Computed values

| compound | case | functional | remark | isotropic ²⁹Si hyperfine coupling a [MHz] | axial ²⁹Si hyperfine coupling b (A∥ = a + 2b) [MHz] |
|---|---|---|---|---|---|
| 4H-SiC | Ti_{Si}–C_{i} complex, 4H polytype, charge +1, spin 1/2, on the quasi-cubic site of Si, about Cs symmetry, nucleus: Si with 4 C at 1.78 to 1.86 Å, 2.79 Å from the atom with the most spin | r²SCAN on HSE06 geometries | this charge is never the stable one; the isotropic part lacks core polarization | -62.2 | -11.5 |